First-principles data

HSE predicts that a neutral Cd vacancy (V_Cd) (site 3 of 7) in Cd₇HgS₄Se₄ (No. 1) (32 atoms per supercell) (remark: doubtful: the run may have ended in a false, metastable or unconverged electronic or spin state) has a calculated largest gap near E_F of 1.535 eV and a calculated occupied-unoccupied gap of 0.000 eV.
r²SCAN gives Ru substituting for Te (Ru_Te) in alpha-tellurium dioxide (No. 92) (1 of 8 replaced) a total magnetization of the cell of 2 Bohr magnetons.
GGA-PBEsol gives the (11-20) facet of Ag₂ZrCl₆ (No. 148) (9.9-Å-thick slab) a conduction band minimum below the vacuum level of 4.4 eV.
r²SCAN gives LaPt₆Ga₄ (No. 187) an electronic DOS in a window of about ±0.4 eV centered on the Fermi energy of 0.393 states/eV per atom.
GFN1-xTB (tight binding) predicts that S substituting for Se (S_Se) (site 2 of 4) in Mo₃VSe₈ (No. 25) (dopant: S, 6.25%) (remark: doubtful: it relaxed to a cell whose proportions differ from the given one's by over 8%) has an electronic DOS in a window of about ±0.4 eV centered on the Fermi energy of 0.549 states/eV per atom.
r²SCAN predicts that a neutral Pt vacancy in CuPtSb (F-43m) (24-atom cell) has an average outward relaxation of the first-neighbor shell around the defect of -0.200 Å and a maximum host-atom displacement Δr_max of 0.222 Å.
HSE gives SnGeIn₄Te₈ (No. 12) (remark: doubtful: the cells may differ in a second way, such as a distortion that only some of them made, so their differences needn't come from the stated change) a calculated band gap E_g of 0.0 eV.
MACE-MPA-0 (machine-learned potential) gives Hf₄IrAuSi₄ (No. 83) a G_VRH of 80.80 GPa, a Young's modulus (Voigt–Reuss–Hill average) of 207.0 GPa, a max. Γ phonon freq. (computed cell) of 375.0 cm^-1, an E_mix (ref. Hf₂IrSi₂ and Hf₂AuSi₂, both P4/mbm) of -10.89 meV atom⁻¹, a Hill-averaged Poisson ratio of 0.281 and a speed of sound (longitudinal, polycrystalline) of 4.652 km s⁻¹.
r²SCAN-L gives Ba₂Sr₂Ca₃ (No. 2) an electronic DOS in a window of about ±0.2 eV centered on the Fermi energy of 1.370 states/eV per atom.
HSE gives FeTa2S6 (C2/m) an electronic DOS in a window of about ±0.4 eV centered on the Fermi energy of 0.057 states/eV per atom, a spin polarization near the Fermi level of 19.09 % and a largest single-site spin moment (m_max) of 2.531 Bohr magnetons.
GAM gives Ba2Cu4Zn5 (C2/m) an electronic DOS in a window of about ±0.4 eV centered on the Fermi energy of 0.468 states/eV per atom.
r²SCAN predicts that the (101) facet of α-sodium alanate (4.5-Å-thick slab) has a conduction band minimum below the vacuum level of 1.3 eV.
HSE gives the (11-20) surface of CdInPS (R3m) (4.1 Å film) a calculated minimum vertical band gap of 2.876 eV.
GGA-PBEsol predicts that Ta₅Nb₅C₂N₃ (No. 156) has an electronic DOS in a window of about ±0.4 eV centered on the Fermi energy of 0.383 states/eV per atom.
GGA-PBEsol predicts that the (11-20) facet of PtPd₂Te₃Se₃ (No. 156) (5.9-Å-thick slab) has a calculated band gap E_g of 0.0 eV.
GGA-PBEsol gives a neutral Zn vacancy (V_Zn) in TaPd₉Zn₂ (No. 123) (48-site supercell, all Δμ = 0 relative to the elemental phases) a formation enthalpy of 2.8 eV.
HSE gives a neutral native Zn interstitial (Znᵢ) in Hf₃Pt₂PdZnIn₂ (No. 8) (27-site supercell, all Δμ = 0 relative to the elemental phases) (remark: doubtful: it includes the strain energy of another functional's geometry) a formation enthalpy of 2.6 eV.
HSE gives VCo (No. 221) an average volume per atom of 12 Å³ per atom.
HSE12 predicts that SrTa₃O₆ (No. 160) has an electronic DOS in a window of about ±0.4 eV centered on the Fermi energy of 0.226 states/eV per atom.
GGA-PBEsol predicts that a neutral Ge vacancy (V_Ge) (site 1 of 2) in HfTiGe₂O₈ (No. 8) (36-site supercell, all Δμ = 0 relative to the elemental phases) has a formation enthalpy of 11.2 eV.
TM predicts that SrZn2Al2 (I4/mmm) has an electronic DOS in a window of about ±0.2 eV centered on the Fermi energy of 0.364 states/eV per atom.
r²SCAN gives the (11-20) facet of YTlSSe (No. 186) (10.1-Å-thick slab) a calculated band gap E_g of 2.0 eV.
HSE gives a neutral Ag vacancy (V_Ag) (6-fold site) in CsAgCl₃ (No. 139) (40 atoms per supercell) an electronic DOS in a window of about ±0.4 eV centered on the Fermi energy of 0.240 states/eV per atom.
SevenNet-0 (machine-learned potential) predicts that Mg2STe (I-42d) has an average volume per atom of 28 Å³ per atom.